Computed values

| compound | space group | case | functional | remark | surface energy γ [J m⁻²] |
|---|---|---|---|---|---|
| (100) B4 Zr3 surface | Immm, no. 71 | slab thickness = 8.0 Å | SOGGA | doubtful: it includes the strain energy of another functional's geometry | 3.25 |
| (112̄0) C4 Hf1 Si1 Zr2 surface | P3m1, no. 156 | slab thickness = 5.2 Å | vdW-DF2 | doubtful: it includes the strain energy of another functional's geometry | 1.54 |
| Ca5Ag | C2/m | (100) surface, 12.1 Å film | PBEsol+D3 | doubtful: it includes the strain energy of another functional's geometry | 0.63 |
| (112̄0) C3 Si5 surface | P3m1, no. 156 | slab thickness = 6.3 Å | r2SCAN | - | 1.51 |
| MgCdHg2Te4 | R3m | (11-20) surface, 11.5 Å film | r2SCAN | - | 0.23 |
| Ta5Pt | C2/m | (110) surface, 6.3 Å film | MACE-MPA-0 (machine-learned potential) | - | 2.59 |
| (010) H1 O1 S1 Y1 surface | P2₁/m, no. 11 | slab thickness = 7.7 Å | r²SCAN+D3(BJ)-ATM | - | 0.89 |
| (110) Cu2 Ni1 Zn3 surface | P4/mmm, no. 123 | slab thickness = 5.6 Å | PBEsol | - | 1.59 |